formula	space group	case	measured	functional	result
MgAgAs-type LuPtSb	-	-	-	DFT (PBE)	density ρ 11.66 g/cm3; cohesive energy (E<sub>coh</sub>) 5.29 eV atom⁻¹; density of states at the Fermi level 0.01 per eV per atom
U<sub>2</sub>Cr	P6/mmm, hexagonal	ISPIN = 1	-	r2SCAN meta-GGA	density ρ 17.83 g/cm3; cohesive energy (E<sub>coh</sub>) 4.65 eV atom⁻¹; density of states at the Fermi level 1.155 per eV per atom
tetragonal praseodymium iridium boride PrIr4B4	P42/n	-	-	DFT (PBE)	density ρ 13.36 g/cm3; decomposition energy (negative if stable) -58 meV atom⁻¹; density of states at the Fermi level 0.29 per eV per atom
Sm<sub>4</sub>Fe<sub>3</sub>GeO<sub>12</sub>	P-1, triclinic	-	-	HSE06 hybrid DFT	density ρ 7.40 g/cm3; decomposition energy (negative if stable) 13 meV atom⁻¹
KScMo<sub>2</sub>O<sub>8</sub>	P-3m1, trigonal	-	density 3.21 g/cm³ (X-ray density)	r2SCAN meta-GGA	density ρ 3.22 g/cm3; decomposition energy (negative if stable) -12 meV atom⁻¹; cohesive energy (E<sub>coh</sub>) 5.82 eV atom⁻¹
Th2Ni2I	P63/mmc	-	-	r2SCAN+rVV10	density ρ 9.35 g/cm3; decomposition energy (negative if stable) 30 meV atom⁻¹; cohesive energy (E<sub>coh</sub>) 5.44 eV atom⁻¹; density of states at the Fermi level 0.67 per eV per atom
LaSi<sub>2</sub>	P6/mmm, hexagonal	-	LaSi2 (tetragonal, ThSi2 type, I41/amd): density 5 g/cm³	r2SCAN meta-GGA	density ρ 4.98 g/cm3; decomposition energy (negative if stable) 34 meV atom⁻¹; density of states at the Fermi level 0.72 per eV per atom
Lu<sub>3</sub>TaO<sub>7</sub>	C222<sub>1</sub>, orthorhombic	-	-	r2SCAN meta-GGA	density ρ 9.68 g/cm3; decomposition energy (negative if stable) 14 meV atom⁻¹; cohesive energy (E<sub>coh</sub>) 7.37 eV atom⁻¹
ZrCuAl	R-3m, rhombohedral	-	-	r2SCAN meta-GGA	density ρ 6.15 g/cm3; cohesive energy (E<sub>coh</sub>) 4.79 eV atom⁻¹; density of states at the Fermi level 0.53 per eV per atom
Cs<sub>2</sub>SiH<sub>2</sub>Br<sub>4</sub>	P4<sub>2</sub>/mnm, tetragonal	-	-	r2SCAN+rVV10	density ρ 3.60 g/cm3; decomposition energy (negative if stable) 42 meV atom⁻¹; cohesive energy (E<sub>coh</sub>) 3.02 eV atom⁻¹
α-SnS	-	-	density 5.08 g/cm³ (288 to 298 K), cohesive energy 682 kJ/mol (heats of formation)	r2SCAN meta-GGA	density ρ 4.90 g/cm3; decomposition energy (negative if stable) -82 meV atom⁻¹; cohesive energy (E<sub>coh</sub>) 3.57 eV atom⁻¹
K<sub>3</sub>CoF<sub>6</sub>	Fm-3m, cubic	-	density 3.11 g/cm³ (cubic)	r2SCAN+U	density ρ 3.06 g/cm3; decomposition energy (negative if stable) 26 meV atom⁻¹